First-principles data

cubic Pd-Cu-In compound Pd2CuIn (space group Fm-3m) | DFT (r2SCAN) | formation energy per atom -0.4 eV/atom